Relaxed structures from a DFT study of P on C's site at the perfect screw dislocation in SiC (F-43m)

They can include metastable forms and reference structures, such as a clean host or a free molecule. Learned potentials proposed many of the starting structures, and made any amorphous part.

The defect in the dipole's cell (C287PSi288, charge +1), relaxed in r2SCAN:
576
Lattice="16.3671 -15.1168 1.5399 15.8743 15.1168 -1.5401 0 0 12.3218" pbc="T T T"
Si 23.152 7.873 -0.745
C 10.643 7.179 -0.564
C 21.359 7.279 -0.587
Si 10.645 5.293 -0.517
Si 12.427 7.822 -0.46
Si 19.553 10.427 -0.458
C 14.236 4.706 -0.381
C 19.579 4.762 -0.437
Si 16.01 5.356 -0.376
C 16.001 7.244 -0.407
Si 17.781 7.892 -0.437
C 12.423 9.713 -0.429
C 17.772 9.78 -0.395
Si 14.203 10.365 -0.361
Si 14.262 2.819 -0.273
C 14.187 12.253 -0.249
Si 15.951 12.913 -0.22
C 10.923 -0.394 0.047
Si 31.354 0.311 0.02
Si 23.091 0.444 -0.039
C 15.887 14.798 -0.024
Si 4.426 0.368 0.069
C 19.761 -2.809 0.304
Si 10.876 -2.282 0.295
C 4.375 2.248 0.298
Si 27.69 2.787 0.327
Si 21.521 -2.144 0.355
C 25.904 2.118 0.417
C 9.128 -2.991 0.524
Si 6.148 2.863 0.504
Si 9.094 -4.818 0.602
C 6.142 4.75 0.582
C 23.369 -5.389 0.665
Si 24.06 5.351 0.698
C 24.064 7.235 0.741
C 7.284 -5.361 0.843
Si 7.937 5.326 0.818
C 7.942 7.218 0.773
Si 25.178 -4.968 0.915
C 22.256 4.793 0.926
Si 9.747 7.79 0.948
P 25.123 -2.769 0.988
Si 22.249 2.938 1.002
Si 20.463 7.91 0.99
C 20.461 9.8 1.037
Si 5.426 -2.136 1.145
C 8.271 -0.463 1.12
C 9.806 2.141 1.074
C 11.554 4.678 1.069
Si 13.333 5.322 1.135
Si 18.683 5.385 1.112
C 13.324 7.211 1.098
C 18.679 7.272 1.086
Si 15.103 7.859 1.134
Si 11.532 10.331 1.099
C 3.654 -2.798 1.203
Si 27.184 -2.174 1.241
C 20.488 2.256 1.213
Si 11.577 2.789 1.178
C 16.908 4.737 1.174
C 15.093 9.747 1.172
Si 16.871 10.398 1.172
C 15.163 2.193 1.304
Si 16.928 2.85 1.28
C 16.844 12.285 1.287
Si 20.475 0.368 1.447
C 18.745 -0.291 1.53
C 26.885 -0.335 1.47
Si 9.948 0.263 1.461
Si 15.222 0.307 1.507
C 13.472 -0.352 1.554
C 5.32 -0.256 1.577
Si 1.76 0.342 1.551
Si 28.687 0.315 1.555
Si 13.515 -2.237 1.745
C 15.414 -12.92 1.75
Si 17.181 -12.265 1.772
C 17.075 -2.834 1.762
Si 18.833 -2.174 1.776
C 28.613 2.181 1.814
Si 3.478 2.876 1.841
C 17.154 -10.379 1.879
Si 13.576 -9.792 1.917
Si 18.929 -9.736 1.94
Si 15.343 -7.257 1.918
C 15.332 -5.371 1.881
Si 17.105 -4.721 1.878
C 11.753 -2.89 1.851
C 11.791 -10.44 1.983
C 13.565 -7.905 1.955
C 18.921 -7.847 1.966
C 20.699 -5.32 2.013
Si 11.763 -4.773 1.957
Si 8.182 -2.25 2.01
Si 9.983 -7.285 2.123
Si 20.701 -7.214 2.063
C 9.985 -5.407 2.122
C 22.473 -2.8 2.064
Si 7 0.443 2.107
C 7.055 2.307 2.097
Si 24.978 2.809 2.102
Si 22.487 -4.708 2.152
C 24.978 4.697 2.165
Si 23.155 7.882 2.336
Si 6.378 -4.694 2.446
C 8.86 4.692 2.431
C 26.117 -5.445 2.494
C 6.387 -2.793 2.541
Si 23.103 0.466 2.508
C 23.167 2.319 2.499
Si 8.861 2.799 2.495
Si 21.359 5.401 2.507
C 10.644 7.189 2.525
C 21.362 7.281 2.497
C 19.581 4.764 2.645
Si 10.65 5.301 2.568
Si 12.427 7.829 2.623
Si 17.779 7.89 2.644
Si 19.552 10.422 2.623
C 14.232 4.701 2.7
Si 16.008 5.353 2.705
C 16 7.241 2.673
C 12.417 9.719 2.653
C 17.771 9.777 2.685
Si 14.198 10.367 2.722
C 27.921 -2.892 2.775
Si 2.736 -2.174 2.809
Si 24.172 -2.168 2.823
C 12.481 2.157 2.781
C 17.828 2.227 2.84
Si 14.255 2.813 2.809
Si 19.591 2.882 2.751
C 14.184 12.256 2.842
Si 29.683 -2.23 2.864
Si 15.947 12.914 2.867
C 21.424 -0.254 3.011
C 29.605 -0.344 3.042
Si 12.533 0.276 3.043
Si 17.865 0.342 3.038
C 10.731 -0.378 3.132
C 2.634 -0.291 3.058
C 16.123 -0.321 3.075
Si 31.36 0.315 3.086
Si 4.37 0.36 3.141
C 15.875 14.8 3.061
Si 26.071 0.276 3.152
C 18.079 -12.889 3.291
Si 14.513 -12.289 3.325
C 14.416 -2.867 3.3
Si 16.174 -2.207 3.268
C 14.481 -10.406 3.433
Si 16.257 -9.758 3.428
C 18.01 -5.338 3.446
Si 14.436 -4.751 3.413
C 19.743 -2.801 3.387
Si 10.833 -2.253 3.375
Si 21.492 -2.134 3.441
C 4.374 2.252 3.379
Si 27.701 2.803 3.419
C 19.829 -10.357 3.488
C 16.244 -7.872 3.46
Si 12.668 -7.284 3.513
Si 18.021 -7.227 3.489
C 12.664 -5.401 3.483
Si 19.786 -4.695 3.508
C 25.926 2.147 3.52
Si 10.893 -9.805 3.57
Si 21.608 -9.729 3.627
C 10.889 -7.925 3.617
C 21.607 -7.845 3.635
C 9.046 -2.82 3.599
C 24.365 -0.414 3.556
Si 6.138 2.922 3.594
C 23.406 -5.364 3.747
Si 9.065 -4.743 3.679
C 6.14 4.784 3.67
Si 23.399 -7.255 3.798
Si 24.056 5.344 3.778
C 24.062 7.231 3.818
C 7.28 -5.344 3.924
Si 7.943 5.341 3.899
C 7.946 7.231 3.855
Si 25.213 -4.825 4.002
C 22.261 4.761 4.012
Si 9.741 7.82 4.031
C 25.255 -2.99 4.122
Si 22.261 2.88 4.094
Si 20.459 7.909 4.071
C 20.454 9.793 4.119
Si 5.427 -2.157 4.223
C 9.786 2.114 4.177
C 11.549 4.668 4.15
Si 13.331 5.318 4.216
Si 18.681 5.385 4.193
C 13.324 7.208 4.178
C 18.677 7.27 4.167
Si 15.104 7.857 4.214
Si 11.524 10.336 4.191
C 3.653 -2.808 4.282
Si 27.011 -2.27 4.317
C 20.49 2.253 4.294
Si 11.568 2.774 4.266
C 16.907 4.737 4.254
C 15.095 9.746 4.251
Si 16.872 10.399 4.251
C 15.163 2.193 4.382
Si 16.927 2.851 4.359
C 16.849 12.287 4.366
Si 20.53 0.376 4.521
C 13.469 -0.356 4.602
C 27.046 -0.388 4.558
C 5.262 -0.29 4.634
C 18.772 -0.284 4.607
Si 1.757 0.342 4.643
Si 15.216 0.305 4.569
Si 28.746 0.285 4.637
Si 6.981 0.416 4.622
Si 9.901 0.238 4.719
C 15.416 -12.918 4.828
C 17.075 -2.83 4.848
Si 13.51 -2.241 4.812
Si 17.183 -12.264 4.852
C 11.748 -2.897 4.907
Si 18.834 -2.167 4.863
C 28.622 2.165 4.893
Si 3.477 2.876 4.924
C 17.157 -10.378 4.958
Si 13.579 -9.786 5.001
Si 18.932 -9.734 5.02
C 13.567 -7.901 5.038
C 18.924 -7.848 5.045
Si 15.345 -7.255 5.001
C 15.334 -5.369 4.964
Si 11.76 -4.778 5.025
Si 17.106 -4.718 4.961
C 11.798 -10.43 5.069
Si 20.705 -7.215 5.141
C 20.699 -5.325 5.09
C 22.492 -2.814 5.1
Si 9.981 -7.288 5.185
C 9.981 -5.409 5.171
Si 22.486 -4.71 5.215
C 24.388 -0.456 5.208
C 7.044 2.24 5.154
Si 24.958 2.805 5.188
C 24.969 4.695 5.247
Si 8.175 -2.301 5.267
Si 23.152 7.873 5.416
Si 6.368 -4.708 5.535
Si 24.302 -2.295 5.538
C 8.851 4.688 5.508
C 26.11 -5.413 5.583
C 6.369 -2.821 5.643
C 8.265 -0.472 5.607
C 23.159 2.249 5.601
Si 8.841 2.793 5.573
Si 10.645 5.298 5.644
Si 21.356 5.402 5.577
C 10.644 7.184 5.596
C 21.359 7.279 5.573
C 19.579 4.762 5.724
Si 12.426 7.826 5.701
Si 17.781 7.892 5.724
C 12.423 9.713 5.732
Si 19.554 10.427 5.703
Si 19.589 2.88 5.829
C 14.237 4.706 5.781
Si 16.011 5.356 5.786
C 16.002 7.243 5.754
C 17.773 9.78 5.766
Si 14.199 10.363 5.801
C 27.883 -2.896 5.852
Si 2.741 -2.169 5.889
Si 29.649 -2.237 5.944
C 12.5 2.16 5.862
C 17.824 2.227 5.92
Si 14.263 2.819 5.888
C 14.18 12.25 5.913
Si 15.945 12.911 5.942
C 2.664 -0.285 6.143
C 21.369 -0.287 6.11
Si 12.617 0.275 6.121
Si 17.86 0.342 6.108
Si 26.031 0.254 6.054
C 15.884 14.796 6.137
C 10.923 -0.395 6.208
C 29.599 -0.353 6.152
C 16.107 -0.32 6.151
Si 31.35 0.309 6.183
Si 4.427 0.369 6.23
Si 23.081 0.436 6.15
Si 16.164 -2.205 6.347
C 18.078 -12.889 6.373
Si 14.514 -12.292 6.406
C 14.403 -2.862 6.38
C 14.483 -10.408 6.514
Si 16.258 -9.759 6.508
C 16.246 -7.873 6.54
C 18.013 -5.34 6.526
Si 14.43 -4.749 6.493
C 19.762 -2.808 6.461
Si 10.876 -2.283 6.456
Si 21.53 -2.15 6.511
C 4.376 2.25 6.459
Si 27.69 2.787 6.491
C 19.829 -10.354 6.569
Si 12.664 -7.28 6.594
Si 18.023 -7.228 6.568
C 12.655 -5.395 6.564
Si 19.789 -4.697 6.585
C 25.907 2.122 6.582
Si 10.886 -9.801 6.652
Si 21.608 -9.72 6.718
C 10.879 -7.912 6.698
C 21.609 -7.836 6.72
C 9.128 -2.991 6.684
Si 6.149 2.867 6.664
C 6.144 4.755 6.743
C 23.403 -5.344 6.824
Si 9.094 -4.818 6.763
Si 23.402 -7.242 6.877
Si 24.06 5.351 6.859
C 7.944 7.227 6.931
C 24.064 7.235 6.902
C 7.284 -5.361 7.004
Si 7.938 5.334 6.976
Si 25.191 -4.755 7.073
C 22.256 4.792 7.085
Si 9.739 7.819 7.089
C 25.182 -2.828 7.153
C 9.806 2.141 7.234
Si 22.251 2.936 7.162
C 11.555 4.677 7.227
C 18.68 7.272 7.248
Si 20.463 7.91 7.151
C 20.461 9.8 7.198
Si 5.426 -2.136 7.306
C 8.272 -0.463 7.281
Si 11.577 2.789 7.338
C 16.909 4.737 7.335
Si 13.333 5.322 7.295
Si 18.684 5.385 7.273
C 13.325 7.211 7.258
Si 15.104 7.858 7.294
C 15.094 9.745 7.331
Si 11.523 10.339 7.257
Si 16.871 10.397 7.332
C 3.655 -2.798 7.364
Si 26.97 -2.25 7.383
C 20.489 2.254 7.373
Si 16.928 2.851 7.442
C 16.847 12.283 7.444
C 15.164 2.193 7.466
C 26.864 -0.375 7.626
Si 9.948 0.263 7.622
Si 20.472 0.365 7.603
C 13.472 -0.353 7.716
C 5.32 -0.256 7.738
C 18.741 -0.292 7.689
Si 1.757 0.34 7.712
Si 15.221 0.307 7.669
Si 28.666 0.283 7.711
C 15.413 -12.922 7.911
Si 17.18 -12.265 7.934
C 17.072 -2.834 7.921
Si 13.514 -2.237 7.906
Si 18.831 -2.175 7.931
C 17.155 -10.379 8.039
C 15.332 -5.372 8.041
Si 17.104 -4.721 8.038
C 11.753 -2.89 8.012
C 28.604 2.162 7.974
Si 3.477 2.874 8.002
C 11.792 -10.44 8.145
Si 13.575 -9.793 8.078
Si 18.931 -9.734 8.101
C 13.565 -7.906 8.116
C 18.925 -7.845 8.126
Si 15.343 -7.258 8.079
Si 11.762 -4.773 8.118
Si 20.706 -7.209 8.222
C 20.703 -5.316 8.172
C 22.499 -2.787 8.19
Si 8.182 -2.25 8.171
Si 9.983 -7.284 8.284
C 9.984 -5.407 8.283
Si 22.491 -4.695 8.295
Si 7 0.443 8.267
C 7.054 2.307 8.257
Si 24.977 2.813 8.265
C 24.978 4.699 8.326
Si 23.155 7.882 8.496
C 26.109 -5.414 8.631
Si 6.378 -4.694 8.607
Si 23.097 0.465 8.627
C 8.86 4.692 8.589
C 6.388 -2.793 8.701
Si 24.296 -2.24 8.689
C 23.169 2.322 8.662
Si 8.86 2.799 8.655
Si 10.649 5.302 8.721
Si 21.36 5.4 8.667
C 10.643 7.191 8.669
C 21.362 7.281 8.658
C 19.581 4.763 8.806
C 16 7.241 8.834
Si 12.426 7.83 8.779
Si 17.779 7.889 8.805
C 12.417 9.721 8.811
C 17.771 9.776 8.846
Si 19.552 10.421 8.783
C 27.882 -2.891 8.908
C 12.481 2.157 8.941
Si 19.592 2.881 8.912
C 14.232 4.701 8.861
Si 16.008 5.353 8.866
Si 14.199 10.366 8.878
Si 2.737 -2.175 8.968
Si 29.651 -2.236 9.007
C 17.829 2.227 9.001
Si 14.255 2.813 8.97
C 14.187 12.255 8.983
Si 15.949 12.913 9.019
C 29.598 -0.352 9.201
C 2.634 -0.293 9.219
C 16.123 -0.321 9.236
C 21.426 -0.252 9.167
Si 12.533 0.276 9.205
Si 17.867 0.341 9.199
Si 31.352 0.308 9.245
C 15.873 14.798 9.22
C 10.731 -0.378 9.293
Si 26.076 0.278 9.283
Si 4.369 0.359 9.302
Si 16.175 -2.207 9.428
C 18.078 -12.891 9.452
Si 14.505 -12.299 9.485
C 14.416 -2.867 9.461
C 19.746 -2.801 9.531
Si 10.833 -2.253 9.536
C 4.372 2.249 9.54
C 14.477 -10.412 9.594
C 19.827 -10.358 9.648
Si 16.254 -9.762 9.588
C 16.243 -7.875 9.62
Si 18.02 -7.229 9.648
C 12.664 -5.401 9.644
C 18.01 -5.34 9.605
Si 14.436 -4.752 9.573
Si 21.498 -2.132 9.564
C 24.387 -0.438 9.579
Si 27.699 2.8 9.579
Si 10.893 -9.804 9.731
Si 12.669 -7.284 9.674
Si 19.785 -4.694 9.662
C 25.926 2.148 9.681
Si 21.607 -9.731 9.788
C 10.889 -7.924 9.778
C 21.605 -7.847 9.796
Si 9.065 -4.742 9.84
C 9.046 -2.82 9.761
Si 6.137 2.918 9.754
C 6.137 4.779 9.83
C 23.4 -5.365 9.903
Si 24.056 5.346 9.938
Si 23.396 -7.256 9.954
C 7.942 7.222 10.014
C 24.062 7.232 9.979
C 7.28 -5.344 10.085
Si 25.206 -4.825 10.138
Si 7.94 5.332 10.058
C 25.243 -2.987 10.18
C 22.261 4.763 10.173
Si 9.745 7.794 10.176
Si 20.459 7.909 10.232
C 9.786 2.114 10.337
Si 22.263 2.882 10.252
C 11.548 4.669 10.308
C 13.322 7.209 10.337
C 18.677 7.269 10.328
C 20.454 9.793 10.28
Si 11.531 10.333 10.349
C 3.654 -2.809 10.442
Si 5.427 -2.158 10.384
Si 11.567 2.775 10.425
C 16.907 4.737 10.415
Si 13.33 5.318 10.375
Si 18.682 5.384 10.354
Si 15.103 7.858 10.374
C 15.094 9.747 10.41
Si 16.872 10.399 10.411
Si 27.003 -2.271 10.454
C 15.163 2.193 10.543
C 20.492 2.254 10.455
Si 16.927 2.851 10.52
C 16.848 12.287 10.523
C 27.04 -0.39 10.707
Si 15.217 0.305 10.731
Si 20.534 0.376 10.678
C 13.47 -0.356 10.763
C 5.261 -0.291 10.795
C 18.777 -0.285 10.768
Si 1.756 0.34 10.802
Si 28.743 0.281 10.793
Si 6.981 0.415 10.782
Si 9.901 0.238 10.88
C 15.412 -12.923 10.989
Si 17.179 -12.268 11.012
C 17.081 -2.831 11.007
Si 13.511 -2.241 10.974
Si 18.842 -2.168 11.016
C 17.153 -10.382 11.119
C 15.335 -5.369 11.124
Si 17.107 -4.719 11.121
C 11.749 -2.896 11.069
C 28.621 2.163 11.054
Si 3.474 2.871 11.085
C 11.798 -10.431 11.229
Si 13.578 -9.788 11.161
Si 18.928 -9.739 11.18
C 13.567 -7.902 11.199
C 18.919 -7.852 11.206
Si 15.345 -7.256 11.161
Si 11.761 -4.778 11.186
C 22.415 -2.819 11.215
C 24.359 -0.416 11.249
Si 9.982 -7.287 11.346
Si 20.698 -7.223 11.3
C 9.981 -5.409 11.332
C 20.69 -5.333 11.25
C 7.043 2.238 11.315
Si 24.958 2.808 11.344
Si 22.469 -4.724 11.362
Si 8.175 -2.302 11.428
Si 24.151 -2.218 11.406
C 24.969 4.697 11.408
C 26.115 -5.438 11.721
Si 6.368 -4.708 11.696
Si 8.84 2.79 11.734
C 8.85 4.684 11.669
Si 21.356 5.402 11.738
C 6.369 -2.821 11.804
C 8.264 -0.472 11.768
C 23.158 2.259 11.766
C 27.917 -2.893 11.988
Si 2.741 -2.169 12.048
C 12.499 2.161 12.022
Si 19.59 2.88 11.989
Si 29.681 -2.236 12.082
C 17.825 2.226 12.08
Si 26.024 0.253 12.19
C 29.601 -0.35 12.311
C 2.664 -0.285 12.303
C 16.109 -0.32 12.312
C 21.378 -0.28 12.278
Si 12.616 0.276 12.282
Si 17.863 0.341 12.269
C 18.075 -12.892 12.533
C 14.406 -2.862 12.541
Si 16.169 -2.205 12.507
Si 14.513 -12.294 12.566
C 14.482 -10.41 12.674
C 19.823 -10.362 12.73
Si 16.256 -9.761 12.669
C 16.244 -7.875 12.701
Si 18.021 -7.229 12.73
C 12.656 -5.394 12.724
C 18.012 -5.341 12.687
Si 14.431 -4.749 12.654
Si 19.787 -4.699 12.748
Si 10.887 -9.8 12.811
Si 12.664 -7.28 12.755
Si 21.6 -9.734 12.878
C 10.88 -7.912 12.859
C 21.593 -7.855 12.881
Si 23.379 -7.279 13.038
